[r2SCAN+rVV10] C14H20N2NaO2P (Cc, #9), neutral O-site vacancy, 4a site (0.49, 0.06, 0.48), O-rich conditions: defect formation energy = 2.59 eV
[r2SCAN meta-GGA] La2Sn2O7 pyrochlore, neutral La-site vacancy, lanthanum-rich environment: defect formation energy = 13.94 eV